Calculated properties

crystal; space group; system; method; remark; result
Au adatom at a close-packed Nb(110) step; -; -; RPBE; "the same calculation in r2SCAN+rVV10 missed its lab check on barriers; the slab's magnetism may be an artefact"; "hopping barrier on the upper terrace 0.315 eV; hopping barrier along the step's foot 0.316 eV; barrier for descending the step by a hop, from its upper edge 0.301 eV; Ehrlich-Schwoebel barrier by a hop (descent saddle less terrace saddle) 0.094 eV; barrier for descending the step by exchange, from its upper edge 0.909 eV; Ehrlich-Schwoebel barrier by exchange (descent saddle less terrace saddle) 0.702 eV"
PtSSe (Se-Pt-S upward) on ZrS2, AbC AcB stacked heterobilayer; -; stacking written from the bottom layer up, anion sites capitalized, lattice mismatch fully accommodated by strain; rev-vdW-DF2; not checked against measurements; "valence band maximum relative to the vacuum above -6.568 eV; conduction band minimum relative to the vacuum above -6.191 eV"
wurtzite aluminum nitride; P63mc, hexagonal; (H(i)–Ca(Al)) defect complex, q = +1, point group C1; RPBE at r2SCAN's lattice; -; "bond length H-N (at the defect) 1.033 Å; distance H···N (to the nearest acceptor that the defect's H faces) 2.118 Å"
interstitial H at the Σ5 (210)[001] symmetric tilt grain boundary in diamond-cubic Si; -; most stable site, charge 0, one solute atom per 0.99 nm²; r²SCAN; -; "shortest H-Si distance from the solute 1.65 Å; Hirshfeld magnetic moment of the H solute 0.03 μB; Voronoi volume of the H solute 19.2 Å³"